DFT results

HISS gives a neutral O vacancy (site 2 of 3) in NaSr2RuO6 [P21/c] (40-atom cell) (remark: doubtful) a calculated largest Eg near the Fermi energy of 1.397 eV.

GGA-PBEsol predicts that LaGaAl3 [I4mm] has a DOS near EF (about ±0.4 eV) of 0.462 states/eV per atom.